| compound | space group | theory | result |
|---|---|---|---|
| CaPbMgI6 | P312 | DFT-HSE06 | calculated band gap 3.87 eV |
| CaPm30PtN30 | #148 | DFT-r2SCAN | enthalpy of formation -1.62 eV per atom |